compound, space group, case, theory, remark, result
rock-salt PbSe, Fm-3m, "Zn on Pb's site, with the pure elements as reservoirs", r²SCAN+rVV10 with HSE06 band edges, not checked against measurements, formation energy with the Fermi level at midgap 0.64 eV; lowest-formation-energy charge state at midgap 0.00 e
Ti₂AlC, P6₃/mmc, "MAX phase, uniaxial tension along [0001], all other stress components relaxed", r2SCAN, -, true tensile stress at 1% strain 2.69 GPa; true tensile stress at 2.5% strain 6.53 GPa; true tensile stress at 5% strain 12.3 GPa; true tensile stress at 7.5% strain 17.0 GPa; true tensile stress at 10% strain 20.7 GPa; true tensile stress at 12.5% strain 23.5 GPa
Hf, P63/mmc, Li on Hf's site, RPBE on r²SCAN geometries, not checked against measurements, E_sol(Li) vs. bulk Li 0.74 eV
zinc-blende GaAs, F-43m, "As on Ga's site next to Cu on Ga's site, in its lowest form at each charge", r2SCAN, -, "transition level ε(-1/0) measured from the VBM 0.74 eV; d(ET − EV)/dp, 0/-1 level 22 meV/GPa; pressure coefficient of EC − ε(0/-1) 89 meV/GPa"
O at the Σ13 (510)[001] symmetric tilt grain boundary in bcc W, -, "interstitial, 3.91 solute atoms per nm²", r²SCAN + Landauer transport, this method missed its lab check on pure metals' clean boundaries; may not be converged, added area-specific resistance vs. the undoped boundary 0.738 fΩ m²; areal resistance 1.53 fΩ m²; 1 − T̄ (T̄ = mean electron transmission probability) 57.3 %; G/A (Landauer) 0.3754 ×10¹⁵ S/m²
clean ZrN(100) surface after uptake of 14.3 H atoms/nm², -, cell area 0.84 nm², r²SCAN+rVV10, "a rebuilt layer, which a real surface needn't reach", WF 3.76 eV; change in work function from the unmodified surface 1.48 eV
initially clean Si(100)-p(2×2) with buckled dimers after adsorption of 8.5 I atoms per nm², -, "removal of one surface atom as SiI3(g), cell area 1.18 nm²", HSE06//r²SCAN+rVV10, "not checked against measurements; a rebuilt layer, which a real surface needn't reach; an upper bound", "E_rem, lowest value among the sites found, any ligands sourced from the surface 0.65 eV"
clean (110) surface of tantalum, -, "surface Ta atom (bonded to 10 Ta, and to As of the adsorbate; 0.1 Å above the adsorbate-free surface's top heavy atom) beside reacted AsH3 (split into As (on Ta) and 3 × H (on Ta)), adsorbed at an areal density of 0.81/nm²", RPBE ΔSCF on r²SCAN+rVV10 geometries, "its lab check passed, but had no case like this; other products may be lower", BE(Ta 4f7/2) relative to the Fermi edge with single-line experimental calibration 22.05 eV; Ta 4f7/2 chemical shift referenced to the substrate's own Ta 4f7/2 line 0.48 eV